Simulation summary

Calculations on BeZnS2 (space group I-42d) with DFT (r2SCAN) yield a formation energy per atom of -1.09 eV/atom.

With SevenNet-0 (machine-learned potential), we obtain for YScAg4 (space group No. 12) (+1.5% biaxial strain in the (010) plane) a strain-induced change in total energy of 1.932 meV per atom and an average in-plane stress (tensile positive) of 0.976 GPa.

With DFT (r2SCAN), we obtain for Rh3Zn2Sb (space group P-3m1) (+2% uniaxial strain along [11-20]) a unit cell dimension a of 4.337 Å, a lattice constant c of 5.306 Å, a mass per unit volume of 10.63 g/cm3, an average nearest-neighbor distance of 2.584 Å, a smallest first-neighbour distance of antimony of 2.635 Å and a longest center-to-vertex distance in the Sb coordination polyhedron of 2.668 Å.

With DFT (r2SCAN), we obtain for Y6Sb3Te2Se (space group No. 12) a mass per unit volume of 5.945 g/cm3, an average nearest-neighbor distance of 2.999 Å, a unit cell dimension a of 13.68 Å, a length of lattice vector b of 6.118 Å, a lattice constant c of 8.663 Å and a lattice angle β of the conventional cell of 108.3 deg.

Calculations on Sc3RhIn3Si2 (space group No. 189) with DFT (PBEsol) yield a G_H of 59.43 GPa, a Hill Young's modulus E_H of 149.9 GPa, an elastic constant C11 of 174.9 GPa, an elastic constant C12 of 68.25 GPa, an elastic constant C13 of 75.03 GPa and an elastic constant C33 of 155.9 GPa.

With DFT (PBEsol), we obtain for InAlS2 (space group No. 15) a formation energy per atom of -0.80 eV/atom.

With DFT (PBEsol), we obtain for LuAl (space group No. 221) a bulk modulus of 73 GPa.

Calculations on ZrW2Mo5 (space group No. 139) (on the lattice of TaW2Mo5) with PET-OMat-S (machine-learned potential) yield a softest optical mode frequency at q = 0 (negative if unstable) of 124.3 cm^-1.